First-principles data

When the band of the Si-H stretch of SiH bonded to Ge and two Si (one mode per cell) at the reacting site after the step GeH3* → GeH* + H2(g) (at two bonded surface atoms (Ge-GeH3 and Ge-H)) on H/Si(110) (H-capped everywhere but the reacting site) (in-plane cell area of 1.3 nm²) is calculated with PBEsol (remark: the product may have lower forms), the band position (harmonic approximation) is 2106 cm-1.
We ran rev-vdW-DF2 on the band of the antisymmetric Si-O stretch of O bonded to C and Si (mixed with the skeletal bend at Si bonded to C and three O; one mode per cell) at the reacting site after the step O-H* + SiPh(OMe)3 → O-SiPh(OMe)2* + MeOH on amorphous SiO2 with 4.1 OH per nm² (1.5 nm² cell) (remark: such values missed their lab check in r2SCAN+rVV10; one small patch, and a learned potential made the glass; the product may have lower forms) and found that its band position (harmonic approximation) is 810 cm-1.